When Zr3GeO8 [Immm] (ε_[010] = +2%, uniaxial) is calculated with PBE, the total energy per atom referenced to zero strain is 4.910 meV atom⁻¹ and the σ_uniaxial (tensile > 0) is 6.642 GPa.
When ordered Sc0.5In0.5N [R-3m] (ε_[0001] = +1.5%, uniaxial) is calculated with PET-MAD-S 1.6 (machine-learned potential), the total energy per atom referenced to zero strain is 3.038 meV atom⁻¹ and the σ_uniaxial (tensile > 0) is 5.378 GPa.
We ran LDA on AgAlTe2 [I-42d] (+3% uniaxial strain along [100], other dimensions held) and found that its total energy per atom referenced to zero strain is 5.712 meV atom⁻¹ and its σ_uniaxial (tensile > 0) is 2.073 GPa.
When trigonal K3NaCr2O8 (uniaxial [0001] strain of +3%, laterally clamped) is calculated with SevenNet-0 (machine-learned potential), the total energy per atom referenced to zero strain is 2.351 meV atom⁻¹ and the σ_uniaxial (tensile > 0) is 1.433 GPa.
We ran PBEsol on rutile-type ruthenium oxide (+2.4% (001) biaxial strain, out-of-plane dimension fixed) (remark: doubtful) and found that its total energy per atom referenced to zero strain is 19.57 meV atom⁻¹.
We ran MACE-MPA-0 (machine-learned potential) on TiSi4C5 [R3m] (+2.4% (11-20) biaxial strain, out-of-plane dimension fixed) and found that its total energy per atom referenced to zero strain is 17.40 meV atom⁻¹ and its average in-plane stress (tensile positive) is 9.811 GPa.
When ordered Ti0.5Zr0.5N [P-6m2] (biaxially strained by +2% in the (10-10) plane) is calculated with PET-OMat-S (machine-learned potential), the total energy per atom referenced to zero strain is 13.77 meV atom⁻¹ and the average in-plane stress (tensile positive) is 9.326 GPa.
We ran PET-OMat-S (machine-learned potential) on NiAs-type MnSe [P63/mmc] (-1% uniaxial strain along [1-100]) and found that its total energy per atom referenced to zero strain is 0.378 meV atom⁻¹ and its σ_uniaxial (tensile > 0) is -0.650 GPa.
When In2GeSiO7 [Cm] (biaxially strained by -0.8% in the (100) plane) is calculated with SevenNet-0 (machine-learned potential), the total energy per atom referenced to zero strain is 0.970 meV atom⁻¹ and the average in-plane stress (tensile positive) is -1.509 GPa.
We ran PET-OMat-S (machine-learned potential) on RhCo4Ni [Cm] (biaxially strained by +3% in the (001) plane) and found that its total energy per atom referenced to zero strain is 16.74 meV atom⁻¹ and its average in-plane stress (tensile positive) is 7.155 GPa.
We ran SevenNet-l3i5 (machine-learned potential) on In2GaAlAs4 [Pm] (biaxially strained by -3% in the (100) plane) and found that its total energy per atom referenced to zero strain is 16.01 meV atom⁻¹ and its average in-plane stress (tensile positive) is -3.306 GPa.
We ran PET-OMat-S (machine-learned potential) on Ta5Ge3 [I4/mcm] (+0.5% uniaxial strain along [110]) and found that its total energy per atom referenced to zero strain is 0.378 meV atom⁻¹ and its σ_uniaxial (tensile > 0) is 1.438 GPa.
When TiCu [P4/nmm] (biaxially strained by -4.5% in the (001) plane) is calculated with PET-MAD-S 1.6 (machine-learned potential), the total energy per atom referenced to zero strain is 29.12 meV atom⁻¹ and the average in-plane stress (tensile positive) is -6.427 GPa.
We ran PET-OMat-S (machine-learned potential) on a sheet of WMo3SeTe7 (+0.5% biaxial strain in its plane) and found that its total energy per atom referenced to zero strain is 0.484 meV atom⁻¹ and its avg. in-plane σ_2D (tension > 0) is 0.820 N/m.
We ran LDA on ordered Sn0.3Si0.7 [R3m] (biaxially strained by -0.75% in the (0001) plane) and found that its total energy per atom referenced to zero strain is 1.452 meV atom⁻¹ and its average in-plane stress (tensile positive) is -1.313 GPa.
When cubic strontium titanium oxide (ε_[111] = +2.25%, uniaxial) is calculated with PBE, the total energy per atom referenced to zero strain is 4.946 meV atom⁻¹ and the σ_uniaxial (tensile > 0) is 5.904 GPa.